* SmRh2Zn3 (space group P6/mmm): r2SCAN+rVV10 mass density 9.22 g/cc, energy relative to competing phases -1 meV/atom, electronic density of states at the Fermi level N(EF) 0.53 per eV per atom